Simulation summary

Compound; Space group; experimental value; Functional; ΔHf [eV atom⁻¹]
La₃Rh₃Si₂; Pnma; -; r²SCAN; -0.99
tin(IV) sulfide; P3̄; SnS2 (P-3m1): formation enthalpy -153.6 kJ/mol (298 K); r2SCAN+rVV10; -0.51
CoNi₅Cu₅ZnH₆; Pmmm; -; r²SCAN; 0.00
Au2Ti4N3; P-3m1; -; r²SCAN; -1.43
NaLiMg2Zn2Al2Te8; P-4; -; r²SCAN; -0.80
Ba₁₆Y₇AuMo₈O₄₈; C2/m; -; r2SCAN+U; -2.98
Y5Ag2Bi; I4/mcm; -; r²SCAN; -0.44
V₉O₂₃; Pmmn; -; r2SCAN+U; -2.18
LaPt; P6₃/mmc; LaPt (Cmcm): formation enthalpy -199 kJ/mol (298 K, high temperature calorimetry); r²SCAN; -1.23
NaB3As; P-3m1; -; r2SCAN+rVV10; -0.17
Ta2NbN3; P-62m; -; r²SCAN; -1.34
KTiW6Si14N28; P-6; -; r2SCAN+rVV10; -1.19
Sr₂Ti₂Sb₂OF₂; I4/mmm; -; r²SCAN; -2.48
LiBa₇Ca₈(O₂)₁₆; P1; -; PBE0; -1.85
Sc6InGa; Fm-3m; -; r²SCAN; -0.35
Sc2MoSi2; P4/mbm; -; GGA-PBEsol; -0.72